{"compound": "Al15Mg2La2", "space_group": "R-3m, No. 166", "method": "DFT-r2SCAN", "ΔHf [eV/atom]": -0.2}
{"compound": "ZnGeTeO6", "space_group": "P312", "method": "DFT-r2SCAN", "ΔHf [eV/atom]": -1.4}
{"compound": "foordite (Nb2SnO6)", "method": "HSE06, on the structure from r2SCANh", "optical dielectric constant ε∞ calculated with HSE06": 5.71}
{"compound": "ZrGeTe4", "space_group": "Cmc21", "system": "temperature: 600, bands: hse06, carriers: electrons, doping: 19", "method": "perturbation theory (r2SCAN)", "AMSET input high-frequency relative permittivity": 13.5}